DFT results

formula	space group	theory	electron-phonon coupling strength
trigonal Cu2 Li1 P2 Sr1	P-3m1, No. 164	linear response in PBEsol	0.25
orthorhombic Sr1 Zn2	Imma, No. 74	linear response in PBEsol	0.47
rhombohedral Li1 P2 Sn2	R-3m, No. 166	linear response in r2SCAN	0.87
NaPd3H2	Cmmm	linear response in PBEsol	0.51
hexagonal Au1 Li1 Sn1	P6_3/mmc, No. 194	linear response in r2SCAN	0.67
rhombohedral Au3 Na2 Si1	R-3m, No. 166	linear response in PBEsol	0.48
Rb2Au3Te3	P-62m	linear response in PBEsol	0.25
tetragonal Cd2 Ge2 Sr1	I4/mmm, No. 139	linear response in r2SCAN	1.19